* gas-phase protolysis Cu(Me-amd) + CH3OH → Cu(CH3O) + HMe-amd, HMe-amd: N,N'-dimethylacetamidine, Me-amd: N,N'-dimethylacetamidinate: collision-limit rate theory on PBE0-D3(BJ)//ωB97X-D3(BJ) (remark: the same calculation in ωB97M-V missed its lab check on rates; no saddle was found, and the real rate may be far lower; the pair may be trapped as a complex) common logarithm of an upper bound on the second-order rate coefficient in cm³ molecule⁻¹ s⁻¹ at 100 °C in the infinite-pressure limit -16.3, common logarithm of an upper bound on the second-order rate coefficient in cm³ molecule⁻¹ s⁻¹ at 200 °C in the infinite-pressure limit -14.6, common logarithm of an upper bound on the second-order rate coefficient in cm³ molecule⁻¹ s⁻¹ at 300 °C in the infinite-pressure limit -13.5, common logarithm of an upper bound on the second-order rate coefficient in cm³ molecule⁻¹ s⁻¹ at 400 °C in the infinite-pressure limit -12.7
* the gas-phase ligand exchange Al(CH3)2Cl + AlH(CH3)2 → AlH(CH3)Cl + Al(CH3)3: collision-limit rate theory on ωB97M-V//ωB97X-D3(BJ) (remark: not checked against measurements; no saddle was found, and the real rate may be far lower; the pair may be trapped as a complex) common logarithm of an upper bound on the second-order rate coefficient in cm³ molecule⁻¹ s⁻¹ at 100 °C in the infinite-pressure limit -10.4, common logarithm of an upper bound on the second-order rate coefficient in cm³ molecule⁻¹ s⁻¹ at 200 °C in the infinite-pressure limit -10.3, common logarithm of an upper bound on the second-order rate coefficient in cm³ molecule⁻¹ s⁻¹ at 300 °C in the infinite-pressure limit -10.1, common logarithm of an upper bound on the second-order rate coefficient in cm³ molecule⁻¹ s⁻¹ at 400 °C in the infinite-pressure limit -10.0
* gas-phase ligand exchange between CuI and BH<sub>3</sub> to form CuH and BH<sub>2</sub>I: collision-limit rate theory on PW6B95-D3(BJ)//ωB97X-D3(BJ) (remark: not checked against measurements; no saddle was found, and the real rate may be far lower; one step's saddle wasn't found in DFT) common logarithm of an upper bound on the second-order rate coefficient in cm³ molecule⁻¹ s⁻¹ at 100 °C in the infinite-pressure limit -21.6, common logarithm of an upper bound on the second-order rate coefficient in cm³ molecule⁻¹ s⁻¹ at 200 °C in the infinite-pressure limit -18.9, common logarithm of an upper bound on the second-order rate coefficient in cm³ molecule⁻¹ s⁻¹ at 300 °C in the infinite-pressure limit -17.2, common logarithm of an upper bound on the second-order rate coefficient in cm³ molecule⁻¹ s⁻¹ at 400 °C in the infinite-pressure limit -15.9
* oxidative addition reaction RhCl(CO)<sub>2</sub> + SiH<sub>2</sub>Cl<sub>2</sub> → RhH(SiHCl<sub>2</sub>)Cl(CO)<sub>2</sub> in the gas phase: collision-limit rate theory on r²SCAN-D4//ωB97X-D3(BJ) (remark: the same calculation in ωB97M-V missed its lab check on rates; no saddle was found, and the real rate may be far lower; may be far slower at low pressure) common logarithm of an upper bound on the second-order rate coefficient in cm³ molecule⁻¹ s⁻¹ at 100 °C in the infinite-pressure limit -9.6, common logarithm of an upper bound on the second-order rate coefficient in cm³ molecule⁻¹ s⁻¹ at 200 °C in the infinite-pressure limit -9.5, common logarithm of an upper bound on the second-order rate coefficient in cm³ molecule⁻¹ s⁻¹ at 300 °C in the infinite-pressure limit -9.5, common logarithm of an upper bound on the second-order rate coefficient in cm³ molecule⁻¹ s⁻¹ at 400 °C in the infinite-pressure limit -9.5
* the gas-phase protolysis CuI + HCOOH → Cu(HCOO) + HI: collision-limit rate theory on CCSD(T)//ωB97X-D3(BJ) (remark: the same calculation in ωB97M-V missed its lab check on rates; no saddle was found, and the real rate may be far lower) common logarithm of an upper bound on the second-order rate coefficient in cm³ molecule⁻¹ s⁻¹ at 100 °C in the infinite-pressure limit -21.0, common logarithm of an upper bound on the second-order rate coefficient in cm³ molecule⁻¹ s⁻¹ at 200 °C in the infinite-pressure limit -18.6, common logarithm of an upper bound on the second-order rate coefficient in cm³ molecule⁻¹ s⁻¹ at 300 °C in the infinite-pressure limit -17.0, common logarithm of an upper bound on the second-order rate coefficient in cm³ molecule⁻¹ s⁻¹ at 400 °C in the infinite-pressure limit -15.9
* gas-phase ligand exchange between Ga(CH<sub>3</sub>)<sub>3</sub> and AlH(CH<sub>3</sub>)<sub>2</sub> to form GaH(CH<sub>3</sub>)<sub>2</sub> and Al(CH<sub>3</sub>)<sub>3</sub>: collision-limit rate theory on CCSD(T)//ωB97X-D3(BJ) (remark: not checked against measurements; no saddle was found, and the real rate may be far lower) common logarithm of an upper bound on the second-order rate coefficient in cm³ molecule⁻¹ s⁻¹ at 100 °C in the infinite-pressure limit -9.5, common logarithm of an upper bound on the second-order rate coefficient in cm³ molecule⁻¹ s⁻¹ at 200 °C in the infinite-pressure limit -9.5, common logarithm of an upper bound on the second-order rate coefficient in cm³ molecule⁻¹ s⁻¹ at 300 °C in the infinite-pressure limit -9.5, common logarithm of an upper bound on the second-order rate coefficient in cm³ molecule⁻¹ s⁻¹ at 400 °C in the infinite-pressure limit -9.5
* HfCl<sub>4</sub> + SiCl<sub>2</sub> → Hf(SiCl<sub>3</sub>)Cl<sub>3</sub> (insertion, gas phase): collision-limit rate theory on r²SCAN-D4//ωB97X-D3(BJ) (remark: the same calculation in ωB97M-V missed its lab check on rates; no saddle was found, and the real rate may be far lower; may be far slower at low pressure; the bond is only partly broken in the product) common logarithm of an upper bound on the second-order rate coefficient in cm³ molecule⁻¹ s⁻¹ at 100 °C in the infinite-pressure limit -9.6, common logarithm of an upper bound on the second-order rate coefficient in cm³ molecule⁻¹ s⁻¹ at 200 °C in the infinite-pressure limit -9.7, common logarithm of an upper bound on the second-order rate coefficient in cm³ molecule⁻¹ s⁻¹ at 300 °C in the infinite-pressure limit -10.1, common logarithm of an upper bound on the second-order rate coefficient in cm³ molecule⁻¹ s⁻¹ at 400 °C in the infinite-pressure limit -10.6
* gas-phase oxidative addition Ru(chd)(CO)2 + SiH2Cl2 → RuH(SiHCl2)(chd)(CO)2, chd: 1,3-cyclohexadiene: collision theory for hard spheres 5 Å across (remark: not checked against measurements; no saddle was found, and the real rate may be far lower; may be far slower at low pressure) common logarithm of an upper bound on the second-order rate coefficient in cm³ molecule⁻¹ s⁻¹ at 100 °C in the infinite-pressure limit -9.6, common logarithm of an upper bound on the second-order rate coefficient in cm³ molecule⁻¹ s⁻¹ at 200 °C in the infinite-pressure limit -9.5, common logarithm of an upper bound on the second-order rate coefficient in cm³ molecule⁻¹ s⁻¹ at 300 °C in the infinite-pressure limit -9.5, common logarithm of an upper bound on the second-order rate coefficient in cm³ molecule⁻¹ s⁻¹ at 400 °C in the infinite-pressure limit -9.5
* gas-phase ligand exchange Al(CH3CH(CH3)O)(CH3)2 + AlH3 → AlH(CH3)2 + AlH2(CH3CH(CH3)O): collision-limit rate theory on r²SCAN-D4//ωB97X-D3(BJ) (remark: not checked against measurements; no saddle was found, and the real rate may be far lower; the pair may be trapped as a complex) common logarithm of an upper bound on the second-order rate coefficient in cm³ molecule⁻¹ s⁻¹ at 100 °C in the infinite-pressure limit -9.5, common logarithm of an upper bound on the second-order rate coefficient in cm³ molecule⁻¹ s⁻¹ at 200 °C in the infinite-pressure limit -9.4, common logarithm of an upper bound on the second-order rate coefficient in cm³ molecule⁻¹ s⁻¹ at 300 °C in the infinite-pressure limit -9.3, common logarithm of an upper bound on the second-order rate coefficient in cm³ molecule⁻¹ s⁻¹ at 400 °C in the infinite-pressure limit -9.3
* gas-phase reaction Al(CH3CH(CH3)O)(CH3)2 + Si(O)(OSiH3)2 → Al(OSi(CH3)(OSiH3)2)(CH3CH(CH3)O)(CH3), second reactant: a molecular model of a silanone, which is an Si=O; surface modeled: silica: collision theory for hard spheres 5 Å across (remark: not checked against measurements; no saddle was found, and the real rate may be far lower) common logarithm of an upper bound on the second-order rate coefficient in cm³ molecule⁻¹ s⁻¹ at 100 °C in the infinite-pressure limit -9.6, common logarithm of an upper bound on the second-order rate coefficient in cm³ molecule⁻¹ s⁻¹ at 200 °C in the infinite-pressure limit -9.5, common logarithm of an upper bound on the second-order rate coefficient in cm³ molecule⁻¹ s⁻¹ at 300 °C in the infinite-pressure limit -9.5, common logarithm of an upper bound on the second-order rate coefficient in cm³ molecule⁻¹ s⁻¹ at 400 °C in the infinite-pressure limit -9.4
* gas-phase ligand exchange between TiBr<sub>4</sub> and AlH<sub>3</sub> to form TiHBr<sub>3</sub> and AlH<sub>2</sub>Br: collision-limit rate theory on r²SCAN-D4//ωB97X-D3(BJ) (remark: not checked against measurements; no saddle was found, and the real rate may be far lower) common logarithm of an upper bound on the second-order rate coefficient in cm³ molecule⁻¹ s⁻¹ at 100 °C in the infinite-pressure limit -11.0, common logarithm of an upper bound on the second-order rate coefficient in cm³ molecule⁻¹ s⁻¹ at 200 °C in the infinite-pressure limit -10.3, common logarithm of an upper bound on the second-order rate coefficient in cm³ molecule⁻¹ s⁻¹ at 300 °C in the infinite-pressure limit -9.8, common logarithm of an upper bound on the second-order rate coefficient in cm³ molecule⁻¹ s⁻¹ at 400 °C in the infinite-pressure limit -9.6
* the gas-phase ligand exchange WOF4 + AlCl3 → WOClF3 + AlCl2F: collision-limit rate theory on ωB97M-V//ωB97X-D3(BJ) (remark: not checked against measurements; no saddle was found, and the real rate may be far lower) common logarithm of an upper bound on the second-order rate coefficient in cm³ molecule⁻¹ s⁻¹ at 100 °C in the infinite-pressure limit -9.7, common logarithm of an upper bound on the second-order rate coefficient in cm³ molecule⁻¹ s⁻¹ at 200 °C in the infinite-pressure limit -9.7, common logarithm of an upper bound on the second-order rate coefficient in cm³ molecule⁻¹ s⁻¹ at 300 °C in the infinite-pressure limit -9.6, common logarithm of an upper bound on the second-order rate coefficient in cm³ molecule⁻¹ s⁻¹ at 400 °C in the infinite-pressure limit -9.6
* the gas-phase insertion WCl5 + SiH2 → W(SiH2Cl)Cl4: collision theory for hard spheres 5 Å across (remark: not checked against measurements; no saddle was found, and the real rate may be far lower; may be far slower at low pressure) common logarithm of an upper bound on the second-order rate coefficient in cm³ molecule⁻¹ s⁻¹ at 100 °C in the infinite-pressure limit -9.4, common logarithm of an upper bound on the second-order rate coefficient in cm³ molecule⁻¹ s⁻¹ at 200 °C in the infinite-pressure limit -9.3, common logarithm of an upper bound on the second-order rate coefficient in cm³ molecule⁻¹ s⁻¹ at 300 °C in the infinite-pressure limit -9.3, common logarithm of an upper bound on the second-order rate coefficient in cm³ molecule⁻¹ s⁻¹ at 400 °C in the infinite-pressure limit -9.2
* gas-phase ligand exchange AlCl3 + Al(N(CH3)2)3 → Al(N(CH3)2)Cl2 + Al(N(CH3)2)2Cl: collision theory for hard spheres 5 Å across (remark: not checked against measurements; no saddle was found, and the real rate may be far lower; the pair may be trapped as a complex) common logarithm of an upper bound on the second-order rate coefficient in cm³ molecule⁻¹ s⁻¹ at 100 °C in the infinite-pressure limit -9.6, common logarithm of an upper bound on the second-order rate coefficient in cm³ molecule⁻¹ s⁻¹ at 200 °C in the infinite-pressure limit -9.5, common logarithm of an upper bound on the second-order rate coefficient in cm³ molecule⁻¹ s⁻¹ at 300 °C in the infinite-pressure limit -9.5, common logarithm of an upper bound on the second-order rate coefficient in cm³ molecule⁻¹ s⁻¹ at 400 °C in the infinite-pressure limit -9.5
* gas-phase ligand exchange between HfF<sub>4</sub> and TiCl<sub>4</sub> to form HfClF<sub>3</sub> and TiCl<sub>3</sub>F: collision-limit rate theory on PBE0-D3(BJ)//ωB97X-D3(BJ) (remark: not checked against measurements; no saddle was found, and the real rate may be far lower) common logarithm of an upper bound on the second-order rate coefficient in cm³ molecule⁻¹ s⁻¹ at 100 °C in the infinite-pressure limit -9.7, common logarithm of an upper bound on the second-order rate coefficient in cm³ molecule⁻¹ s⁻¹ at 200 °C in the infinite-pressure limit -9.6, common logarithm of an upper bound on the second-order rate coefficient in cm³ molecule⁻¹ s⁻¹ at 300 °C in the infinite-pressure limit -9.6, common logarithm of an upper bound on the second-order rate coefficient in cm³ molecule⁻¹ s⁻¹ at 400 °C in the infinite-pressure limit -9.6
* gas-phase ligand exchange Ni(CH2CHCH2)Cp + AlCl3 → NiCpCl + Al(CH2CHCH2)Cl2: collision-limit rate theory on PW6B95-D3(BJ)//ωB97X-D3(BJ) (remark: not checked against measurements; no saddle was found, and the real rate may be far lower; needs a change of spin, so may be far slower) common logarithm of an upper bound on the second-order rate constant in cm³/molecule/s (100 °C, triplet reaction path, infinite-pressure limit) -15.6, common logarithm of an upper bound on the second-order rate constant in cm³/molecule/s (200 °C, triplet reaction path, infinite-pressure limit) -14.0, common logarithm of an upper bound on the second-order rate constant in cm³/molecule/s (300 °C, triplet reaction path, infinite-pressure limit) -12.9, common logarithm of an upper bound on the second-order rate constant in cm³/molecule/s (400 °C, triplet reaction path, infinite-pressure limit) -12.2
* the gas-phase ligand exchange ZnCl2 + Zn(C2H5)2 → Zn(C2H5)Cl + Zn(C2H5)Cl: collision theory for hard spheres 5 Å across (remark: not checked against measurements; no saddle was found, and the real rate may be far lower; one step's saddle wasn't found in DFT) common logarithm of an upper bound on the second-order rate coefficient in cm³ molecule⁻¹ s⁻¹ at 100 °C in the infinite-pressure limit -9.6, common logarithm of an upper bound on the second-order rate coefficient in cm³ molecule⁻¹ s⁻¹ at 200 °C in the infinite-pressure limit -9.5, common logarithm of an upper bound on the second-order rate coefficient in cm³ molecule⁻¹ s⁻¹ at 300 °C in the infinite-pressure limit -9.5, common logarithm of an upper bound on the second-order rate coefficient in cm³ molecule⁻¹ s⁻¹ at 400 °C in the infinite-pressure limit -9.4
* the gas-phase ligand exchange NbF5 + AlCl3 → NbClF4 + AlCl2F: collision-limit rate theory on CCSD(T)//ωB97X-D3(BJ) (remark: not checked against measurements; no saddle was found, and the real rate may be far lower; the pair may be trapped as a complex) common logarithm of an upper bound on the second-order rate coefficient in cm³ molecule⁻¹ s⁻¹ at 100 °C in the infinite-pressure limit -9.7, common logarithm of an upper bound on the second-order rate coefficient in cm³ molecule⁻¹ s⁻¹ at 200 °C in the infinite-pressure limit -9.6, common logarithm of an upper bound on the second-order rate coefficient in cm³ molecule⁻¹ s⁻¹ at 300 °C in the infinite-pressure limit -9.6, common logarithm of an upper bound on the second-order rate coefficient in cm³ molecule⁻¹ s⁻¹ at 400 °C in the infinite-pressure limit -9.5
* gas-phase abstraction Ru(chd)(CO)3 + Cl → Ru(cyclo[CH2CHCHCHCHCH])(CO)3 + HCl, chd: 1,3-cyclohexadiene: collision theory for hard spheres 5 Å across (remark: not checked against measurements; no saddle was found, and the real rate may be far lower) common logarithm of an upper bound on the second-order rate coefficient in cm³ molecule⁻¹ s⁻¹ at 100 °C in the infinite-pressure limit -9.4, common logarithm of an upper bound on the second-order rate coefficient in cm³ molecule⁻¹ s⁻¹ at 200 °C in the infinite-pressure limit -9.4, common logarithm of an upper bound on the second-order rate coefficient in cm³ molecule⁻¹ s⁻¹ at 300 °C in the infinite-pressure limit -9.3, common logarithm of an upper bound on the second-order rate coefficient in cm³ molecule⁻¹ s⁻¹ at 400 °C in the infinite-pressure limit -9.3
* the gas-phase ligand exchange ZnCl2 + SiH3N(CH3)2 → Zn(N(CH3)2)Cl + SiH3Cl: collision-limit rate theory on PW6B95-D3(BJ)//ωB97X-D3(BJ) (remark: not checked against measurements; no saddle was found, and the real rate may be far lower) common logarithm of an upper bound on the second-order rate coefficient in cm³ molecule⁻¹ s⁻¹ at 100 °C in the infinite-pressure limit -19.5, common logarithm of an upper bound on the second-order rate coefficient in cm³ molecule⁻¹ s⁻¹ at 200 °C in the infinite-pressure limit -17.3, common logarithm of an upper bound on the second-order rate coefficient in cm³ molecule⁻¹ s⁻¹ at 300 °C in the infinite-pressure limit -15.9, common logarithm of an upper bound on the second-order rate coefficient in cm³ molecule⁻¹ s⁻¹ at 400 °C in the infinite-pressure limit -14.9
* BCl<sub>3</sub> + SiH<sub>2</sub> → BCl<sub>2</sub>SiH<sub>2</sub>Cl (insertion, gas phase): collision theory for hard spheres 5 Å across (remark: not checked against measurements; no saddle was found, and the real rate may be far lower; may be far slower at low pressure) common logarithm of an upper bound on the second-order rate coefficient in cm³ molecule⁻¹ s⁻¹ at 100 °C in the infinite-pressure limit -9.3, common logarithm of an upper bound on the second-order rate coefficient in cm³ molecule⁻¹ s⁻¹ at 200 °C in the infinite-pressure limit -9.3, common logarithm of an upper bound on the second-order rate coefficient in cm³ molecule⁻¹ s⁻¹ at 300 °C in the infinite-pressure limit -9.3, common logarithm of an upper bound on the second-order rate coefficient in cm³ molecule⁻¹ s⁻¹ at 400 °C in the infinite-pressure limit -9.2
* CuI + CH<sub>3</sub>OH → Cu(CH<sub>3</sub>O) + HI (gas-phase protonolysis): collision-limit rate theory on PW6B95-D3(BJ)//ωB97X-D3(BJ) (remark: the same calculation in ωB97M-V missed its lab check on rates; no saddle was found, and the real rate may be far lower) common logarithm of an upper bound on the second-order rate coefficient in cm³ molecule⁻¹ s⁻¹ at 100 °C in the infinite-pressure limit -34.1, common logarithm of an upper bound on the second-order rate coefficient in cm³ molecule⁻¹ s⁻¹ at 200 °C in the infinite-pressure limit -28.9, common logarithm of an upper bound on the second-order rate coefficient in cm³ molecule⁻¹ s⁻¹ at 300 °C in the infinite-pressure limit -25.4, common logarithm of an upper bound on the second-order rate coefficient in cm³ molecule⁻¹ s⁻¹ at 400 °C in the infinite-pressure limit -23.0
* gas-phase ligand exchange between NbCl<sub>5</sub> and BH<sub>3</sub> to form NbHCl<sub>4</sub> and BH<sub>2</sub>Cl: collision-limit rate theory on CCSD(T)//ωB97X-D3(BJ) (remark: not checked against measurements; no saddle was found, and the real rate may be far lower) common logarithm of an upper bound on the second-order rate coefficient in cm³ molecule⁻¹ s⁻¹ at 100 °C in the infinite-pressure limit -9.3, common logarithm of an upper bound on the second-order rate coefficient in cm³ molecule⁻¹ s⁻¹ at 200 °C in the infinite-pressure limit -9.2, common logarithm of an upper bound on the second-order rate coefficient in cm³ molecule⁻¹ s⁻¹ at 300 °C in the infinite-pressure limit -9.2, common logarithm of an upper bound on the second-order rate coefficient in cm³ molecule⁻¹ s⁻¹ at 400 °C in the infinite-pressure limit -9.1
* ScCl<sub>3</sub> + CH<sub>3</sub>OH → Sc(CH<sub>3</sub>O)Cl<sub>2</sub> + HCl (gas-phase protonolysis): collision-limit rate theory on PW6B95-D3(BJ)//ωB97X-D3(BJ) (remark: the same calculation in ωB97M-V missed its lab check on rates; no saddle was found, and the real rate may be far lower; the pair may be trapped as a complex) common logarithm of an upper bound on the second-order rate coefficient in cm³ molecule⁻¹ s⁻¹ at 100 °C in the infinite-pressure limit -10.5, common logarithm of an upper bound on the second-order rate coefficient in cm³ molecule⁻¹ s⁻¹ at 200 °C in the infinite-pressure limit -10.2, common logarithm of an upper bound on the second-order rate coefficient in cm³ molecule⁻¹ s⁻¹ at 300 °C in the infinite-pressure limit -10.0, common logarithm of an upper bound on the second-order rate coefficient in cm³ molecule⁻¹ s⁻¹ at 400 °C in the infinite-pressure limit -9.9
* gas-phase ligand exchange between TiF<sub>4</sub> and AlI<sub>3</sub> to form TiF<sub>3</sub>I and AlFI<sub>2</sub>: collision-limit rate theory on r²SCAN-D4//ωB97X-D3(BJ) (remark: not checked against measurements; no saddle was found, and the real rate may be far lower) common logarithm of an upper bound on the second-order rate coefficient in cm³ molecule⁻¹ s⁻¹ at 100 °C in the infinite-pressure limit -9.7, common logarithm of an upper bound on the second-order rate coefficient in cm³ molecule⁻¹ s⁻¹ at 200 °C in the infinite-pressure limit -9.7, common logarithm of an upper bound on the second-order rate coefficient in cm³ molecule⁻¹ s⁻¹ at 300 °C in the infinite-pressure limit -9.6, common logarithm of an upper bound on the second-order rate coefficient in cm³ molecule⁻¹ s⁻¹ at 400 °C in the infinite-pressure limit -9.6
* RhCl(CO)<sub>2</sub> + CH<sub>3</sub>OH → Rh(CH<sub>3</sub>O)(CO)<sub>2</sub> + HCl (gas-phase protonolysis): collision-limit rate theory on ωB97M-V//ωB97X-D3(BJ) (remark: this method missed its lab check on rates; no saddle was found, and the real rate may be far lower) common logarithm of an upper bound on the second-order rate coefficient in cm³ molecule⁻¹ s⁻¹ at 100 °C in the infinite-pressure limit -21.3, common logarithm of an upper bound on the second-order rate coefficient in cm³ molecule⁻¹ s⁻¹ at 200 °C in the infinite-pressure limit -18.9, common logarithm of an upper bound on the second-order rate coefficient in cm³ molecule⁻¹ s⁻¹ at 300 °C in the infinite-pressure limit -17.3, common logarithm of an upper bound on the second-order rate coefficient in cm³ molecule⁻¹ s⁻¹ at 400 °C in the infinite-pressure limit -16.2
* gas-phase ligand exchange between CuCl and BH<sub>3</sub> to form CuH and BH<sub>2</sub>Cl: collision-limit rate theory on PBE0-D3(BJ)//ωB97X-D3(BJ) (remark: not checked against measurements; no saddle was found, and the real rate may be far lower) common logarithm of an upper bound on the second-order rate coefficient in cm³ molecule⁻¹ s⁻¹ at 100 °C in the infinite-pressure limit -11.2, common logarithm of an upper bound on the second-order rate coefficient in cm³ molecule⁻¹ s⁻¹ at 200 °C in the infinite-pressure limit -10.8, common logarithm of an upper bound on the second-order rate coefficient in cm³ molecule⁻¹ s⁻¹ at 300 °C in the infinite-pressure limit -10.4, common logarithm of an upper bound on the second-order rate coefficient in cm³ molecule⁻¹ s⁻¹ at 400 °C in the infinite-pressure limit -10.2
* gas-phase ligand exchange between ScCl<sub>3</sub> and Al(C<sub>2</sub>H<sub>5</sub>)<sub>3</sub> to form Sc(C<sub>2</sub>H<sub>5</sub>)Cl<sub>2</sub> and Al(C<sub>2</sub>H<sub>5</sub>)<sub>2</sub>Cl: collision-limit rate theory on ωB97M-V//ωB97X-D3(BJ) (remark: not checked against measurements; no saddle was found, and the real rate may be far lower; the pair may be trapped as a complex) common logarithm of an upper bound on the second-order rate coefficient in cm³ molecule⁻¹ s⁻¹ at 100 °C in the infinite-pressure limit -11.5, common logarithm of an upper bound on the second-order rate coefficient in cm³ molecule⁻¹ s⁻¹ at 200 °C in the infinite-pressure limit -10.8, common logarithm of an upper bound on the second-order rate coefficient in cm³ molecule⁻¹ s⁻¹ at 300 °C in the infinite-pressure limit -10.4, common logarithm of an upper bound on the second-order rate coefficient in cm³ molecule⁻¹ s⁻¹ at 400 °C in the infinite-pressure limit -10.1
* gas-phase reaction Hf(N(CH3)2)4 + Si(OH)(NH2)3 → Hf(OSi(NH2)3)(N(CH3)2)3 + HN(CH3)2, second reactant: a molecular model of a silanol on nitride; surface modeled: silicon nitride: collision theory for hard spheres 5 Å across (remark: not checked against measurements; no saddle was found, and the real rate may be far lower) common logarithm of an upper bound on the second-order rate coefficient in cm³ molecule⁻¹ s⁻¹ at 100 °C in the infinite-pressure limit -9.6, common logarithm of an upper bound on the second-order rate coefficient in cm³ molecule⁻¹ s⁻¹ at 200 °C in the infinite-pressure limit -9.5, common logarithm of an upper bound on the second-order rate coefficient in cm³ molecule⁻¹ s⁻¹ at 300 °C in the infinite-pressure limit -9.5, common logarithm of an upper bound on the second-order rate coefficient in cm³ molecule⁻¹ s⁻¹ at 400 °C in the infinite-pressure limit -9.5
* gas-phase reaction AlCl₃ + N₂H₄ → Al(NH₂NH)Cl₂ + HCl: collision-limit rate theory on r²SCAN-D4//ωB97X-D3(BJ) (remark: the same calculation in ωB97M-V missed its lab check on rates; no saddle was found, and the real rate may be far lower; the pair may be trapped as a complex; a second search found a slower path, over a saddle) common logarithm of an upper bound on the second-order rate coefficient in cm³ molecule⁻¹ s⁻¹ at 100 °C in the infinite-pressure limit -15.1, common logarithm of an upper bound on the second-order rate coefficient in cm³ molecule⁻¹ s⁻¹ at 200 °C in the infinite-pressure limit -13.9, common logarithm of an upper bound on the second-order rate coefficient in cm³ molecule⁻¹ s⁻¹ at 300 °C in the infinite-pressure limit -13.1, common logarithm of an upper bound on the second-order rate coefficient in cm³ molecule⁻¹ s⁻¹ at 400 °C in the infinite-pressure limit -12.5
* gas-phase ligand exchange between MoCl<sub>4</sub> and AlH(CH<sub>3</sub>)<sub>2</sub> to form MoHCl<sub>3</sub> and Al(CH<sub>3</sub>)<sub>2</sub>Cl: collision theory for hard spheres 5 Å across (remark: not checked against measurements; no saddle was found, and the real rate may be far lower) common logarithm of an upper bound on the second-order rate coefficient in cm³ molecule⁻¹ s⁻¹ at 100 °C in the infinite-pressure limit -9.5, common logarithm of an upper bound on the second-order rate coefficient in cm³ molecule⁻¹ s⁻¹ at 200 °C in the infinite-pressure limit -9.4, common logarithm of an upper bound on the second-order rate coefficient in cm³ molecule⁻¹ s⁻¹ at 300 °C in the infinite-pressure limit -9.4, common logarithm of an upper bound on the second-order rate coefficient in cm³ molecule⁻¹ s⁻¹ at 400 °C in the infinite-pressure limit -9.4
* gas-phase ligand exchange between AlF<sub>3</sub> and BH<sub>3</sub> to form AlHF<sub>2</sub> and BH<sub>2</sub>F: collision-limit rate theory on CCSD(T)//ωB97X-D3(BJ) (remark: not checked against measurements; no saddle was found, and the real rate may be far lower) common logarithm of an upper bound on the second-order rate coefficient in cm³ molecule⁻¹ s⁻¹ at 100 °C in the infinite-pressure limit -11.3, common logarithm of an upper bound on the second-order rate coefficient in cm³ molecule⁻¹ s⁻¹ at 200 °C in the infinite-pressure limit -10.6, common logarithm of an upper bound on the second-order rate coefficient in cm³ molecule⁻¹ s⁻¹ at 300 °C in the infinite-pressure limit -10.2, common logarithm of an upper bound on the second-order rate coefficient in cm³ molecule⁻¹ s⁻¹ at 400 °C in the infinite-pressure limit -9.9